First-principles data

When tetragonal MgCrPd6 (space group P4/mmm) is calculated with DFT-r2SCAN, the B0 is 155 GPa.
We ran DFT-r2SCAN on rhombohedral VW8Mo4 (space group R-3m) and found that its B0 is 296 GPa.
When tetragonal Cu2NiGe (space group I4/mmm) is calculated with DFT-r2SCAN, the B0 is 166 GPa.
When monoclinic ScV2O6 (space group Cm) is calculated with r²SCAN+U, the B0 is 138 GPa.